Crystal  System  Functional  Distance between the center of mass and the sheet midplane [Å]  Lateral center-of-mass offset from the defect center [Å]  net Bader charge on the molecule [e]  Shortest contact distance d_min from H in the molecule to O in the sheet [Å]  Longest C-H bond length in the molecule [Å]  Average in-plane displacement of the opening's nearest atoms away from the guest [Å]
single CH4 molecule on suspended graphene with a one-ring hexavacancy whose 6 edge carbons are substituted by oxygen  permeation TS  r2SCAN+rVV10  0.00  0.00  0.01  2.10  1.079  0.03